* reaction Mo(acac)3* + O* → Mo(acac)2* + CH3C(O)2CHC(CH3)O* on Mo(110), acac: acetylacetonate: RPBE//rev-vdW-DF2 (remark: a much lower path may exist; only an estimate, as no saddle converged) energy barrier measured from the isolated adsorbed reactants 1.86 eV
* the reaction hfac* + HCOOH* → Hhfac* + HCOO* on Rh(111), Hhfac: hexafluoroacetylacetone (enol), hfac: hexafluoroacetylacetonate: rev-vdW-DF2 (remark: this method missed its lab check; a lower minimum lies just before the saddle; the top lies below the separated reactants or products) energy barrier measured from the isolated adsorbed reactants -0.04 eV
* reaction CH$_{3}$C(CH$_{2}$)(O)C(CH$_{2}$)CH$_{2}$* + O* → CH$_{3}$C(CH$_{2}$)(O)C(CH)CH$_{2}$* + OH* on the Ru(10-11) surface: rev-vdW-DF2 (remark: this method missed its lab check) energy barrier measured from the isolated adsorbed reactants 1.57 eV